First-principles data

wolframite-type NiWO<sub>4</sub>, biaxially strained by -1.5% in the (001) plane by PBE (remark: doubtful) → hole mass (harmonic mean over directions) 1.615 m_e
ilmenite-type LiTaO<sub>3</sub> (R-3) by PBE → hole mass (harmonic mean over directions) 1.808 m_e
NaAgNb<sub>2</sub>O<sub>6</sub> (R3) by LDA (remark: doubtful) → hole mass (harmonic mean over directions) 2.022 m_e
Mg<sub>2</sub>TiSiO<sub>6</sub> (Cm) by vdW-DF-cx → hole mass (harmonic mean over directions) 3.522 m_e
Hf<sub>3</sub>S<sub>5</sub>Se (P3m1) by LDA → hole mass (harmonic mean over directions) 0.281 m_e
BaCaPI (Pmm2) by r2SCAN → hole mass (harmonic mean over directions) 1.210 m_e
CsO<sub>3</sub>Cl (Pmn2<sub>1</sub>), biaxially strained by +1.5% in the (100) plane by PBE (remark: doubtful) → hole mass (harmonic mean over directions) 6.914 m_e
InGa<sub>5</sub>N<sub>6</sub> (Cm), ε = +3% along [001], all other strain components zero by GLLB-SC → hole mass (harmonic mean over directions) 0.481 m_e
ordered ZnS<sub>0.6</sub>Se<sub>0.4</sub> (R3m) by optB88-vdW → hole mass (harmonic mean over directions) 0.344 m_e
SnC2O6 (C222) by PBE → hole mass (harmonic mean over directions) 2.462 m_e
TaSbO<sub>5</sub> (I4mm), P = 20 GPa by PBE (remark: doubtful) → hole mass (harmonic mean over directions) 1.486 m_e
Al4SeS3 (P3m1) by PBE+D3(BJ) → hole mass (harmonic mean over directions) 0.566 m_e
MgTiO<sub>3</sub> (P4mm) by PBEsol (remark: doubtful) → hole mass (harmonic mean over directions) 1.379 m_e
HfZr2O6 (I4/mmm), at 12 GPa by PBEsol (remark: doubtful) → hole mass (harmonic mean over directions) 0.699 m_e
CdZnGa<sub>4</sub>O<sub>8</sub> (F-43m) by RPBE (remark: doubtful) → hole mass (harmonic mean over directions) 2.132 m_e
tetragonal WO<sub>3</sub> (P4/ncc) by PBEsol (remark: doubtful) → hole mass (harmonic mean over directions) 1.767 m_e
ordered Si<sub>0.5</sub>Ge<sub>0.5</sub> (P3m1) by PBEsol → hole mass (harmonic mean over directions) 0.141 m_e
delta-MgB<sub>2</sub>H<sub>8</sub> by PBEsol → hole mass (harmonic mean over directions) 2.079 m_e
B<sub>12</sub>PbSn (P4/mmm) by PBEsol (remark: doubtful) → hole mass (harmonic mean over directions) 0.405 m_e
Y<sub>3</sub>AlO<sub>6</sub> (R3) by PBEsol (remark: doubtful) → hole mass (harmonic mean over directions) 2.117 m_e
tetragonal Cu<sub>2</sub>S, ε = +1% along [110], all other strain components zero by LDA (remark: doubtful) → hole mass (harmonic mean over directions) 1.067 m_e; vs observed: Cu2S (P21/c): hole mass = 1.82 m_e (2.2e+19 carriers per cm³, 300 K, undoped)
Ga4TeSe3 (P3m1), +0.5% uniaxial strain along [0001] by r2SCAN+D3(BJ) → hole mass (harmonic mean over directions) 0.227 m_e
SrCaHf<sub>2</sub>O<sub>6</sub> (I-42m) by GLLB-SC → hole mass (harmonic mean over directions) 1.189 m_e
Li<sub>5</sub>PS<sub>4</sub>Cl<sub>2</sub> (Amm2), +0.75% [010] uniaxial strain by rev-vdW-DF2 → hole mass (harmonic mean over directions) 1.467 m_e, energy relative to the unstrained cell 0.131 meV/atom, uniaxial stress, positive in tension 0.320 GPa